Simulation summary

When YAu2Ge2 (I4/mmm) (at 6 GPa) is calculated with HSE06 hybrid DFT, the electronic density of states near the Fermi level (within about 0.2 eV) is 0.168 states/eV per atom.

We ran HSE06 hybrid DFT on AlNb2Mo3 (Cmmm) and found that its electronic density of states near the Fermi level (within about 0.2 eV) is 0.574 states/eV per atom.

When Y2Sc2CAs2 (I4/mmm) is calculated with HSE06 hybrid DFT, the electronic density of states near the Fermi level (within about 0.2 eV) is 0.642 states/eV per atom.

We ran r²SCAN+SOC on BaZnGa2Al (I-4m2) (+2% uniaxial strain along [001], other dimensions held) and found that its electronic density of states near the Fermi level (within about 0.2 eV) is 0.316 states/eV per atom, its E_strained − E_unstrained is 2.475 meV per atom and its uniaxial stress σ (positive in tension) is 1.697 GPa.